GeP2 in Pbam, Si on P's site, site 4h at 0.11 0.61 0.5 by hybrid DFT (HSE06) -> acceptor ionization energy (0/1-) 0.81 eV, acceptor level (0/1-) below Ec 0.83 eV
Zr5AlSn2 in I4/mcm, (110) surface, ending in Zr2Sn2 over 2 Zr and, on the other side, ending in 2 Zr over Sn by DFT (r2SCAN) -> average surface energy of the two slab faces 1.59 J/m2, mean direction-averaged surface stress (tensile positive) 1.7 N/m
W₂K₄OCl₁₀ in I4/mmm, No. 139, (114) surface plane, terminated by OCl₂ (out of OCl₄), with Cl beneath, from the bulk band edges by r2SCAN+U+rVV10 -> ionization potential (IP) 5.96 eV
CoBaP₂O₇ in P1̄, No. 2, neutral Ba vacancy defect (VBa), barium chemical potential at its upper limit by r2SCAN+U -> ΔM_net 2 μ_B